Crystal; Space group; Case; Functional; Directional harmonic mean hole mass ⟨1/mh*⟩⁻¹ [m_0]; Strain energy [meV atom⁻¹]; σ (uniaxial, tension positive) [GPa]
cubic Li3Bi; #225; -1.5% strain applied along the [111] axis; DFT (r2SCAN); 0.221; 1.236; -1.388